First-principles data

1. low-density amorphous structure of InGaZnO₄ at 5.24 grams per cubic centimetre, O atom (bonded to 2 In, 1 Ga and 1 Zn; 3.44 Å from the defect) at interstitial H (charge -1; as H on metal; nearest metals Zn at 1.8 Å, In at 1.9 Å, In at 2.8 Å, Ga at 2.8 Å and In at 3.1 Å): DFT (r2SCAN) (remark: not checked against measurements; a learned potential made the glass; usually not the lowest form at this charge; without the cell's charged background, about 0.2 eV higher per unit of positive charge; with the core hole its sign may differ) O 1s binding energy shift without final-state effects, relative to the O average in the defect-free film -0.17 eV, ΔEB(O 1s, initial state) with respect to the same site in the defect-free cell 0.04 eV